Simulation summary

PBEsol run on (Bi, Na) co-doped CaTiO3 perovskite (1 Bi and 1 Na on Ca sites per 8 f.u.), most stable of the arrangements considered, mechanically free, symmetry Pm, pseudocubic a, b, c from shortest to longest (remark: the same calculation in r2SCAN+rVV10 missed its lab check; the perovskite cell's tilts and polarity may come from its cation order; the cell is polar, so this may be a frozen ferroelectric's response) finished: frequency of the a-polarised soft phonon = 61 cm⁻¹, soft-mode frequency ω_s in the b direction = 69 cm⁻¹, soft-mode frequency along the c axis = 69 cm⁻¹, fractional soft-mode contribution to ε_ion along a = 0.30, soft-mode fraction of the ionic dielectric constant along b = 0.40, proportion of the ionic dielectric response along c arising from the soft phonon = 0.17
r2SCAN+rVV10 run on KNbO3 crystallized in a perovskite lattice, epitaxial (110) film, in-plane biaxial strain of -2%, orthorhombic Amm2, pseudocubic a ≤ b (remark: this method missed its lab check; the cell is polar, so this may be a frozen ferroelectric's response; r2SCAN+rVV10 missed a lab check of how strain shifts anatase's soft mode) finished: frequency of the a-polarised soft phonon = 239 cm⁻¹, soft-mode frequency ω_s in the b direction = 239 cm⁻¹, soft-mode frequency along the c axis = 108 cm⁻¹, fractional soft-mode contribution to ε_ion along a = 0.39, soft-mode fraction of the ionic dielectric constant along b = 0.39, proportion of the ionic dielectric response along c arising from the soft phonon = 0.95